Simulation summary

[r2SCAN] CaIrSi2 (Cmcm): density = 6.55 g/cm³, energy above competing phases = 19 meV/atom, cohesive energy = 5.44 eV/atom, states at Fermi level = 0.39 per eV per atom
[r2SCAN+D4] HfTiBr4 (Pmmn, No. 59): density = 6.31 g/cm³, energy above competing phases = 75 meV/atom